* 3C-SiC (F-43m, no. 216), Zn_Si defect, 3C polytype, charge +1, spin 3/2, about Td symmetry, nucleus: Si with 4 C at 1.87 to 1.89 Å, 1.87 Å from the atom with the most spin, mean of 12 alike: HSE06 (remark: the isotropic part lacks core polarization) ²⁹Si a_iso 7.80 MHz, axial spin-dipolar term b of the ²⁹Si A-tensor (A∥ = a_iso + 2b) -0.53 MHz
* diamond cubic Si (Fd-3m), Au on Si's site next to interstitial vanadium (V, which isn't a vacancy), charge 0, spin 1, about C3v symmetry, nucleus: Si with 3 Si at 2.32 to 2.33 Å and 1 Au at 2.34 Å, 4.92 Å from the atom with the most spin: DD-PBE0 on HSE06 geometries (remark: the isotropic part lacks core polarization) ²⁹Si a_iso 9.86 MHz, axial spin-dipolar term b of the ²⁹Si A-tensor (A∥ = a_iso + 2b) 5.04 MHz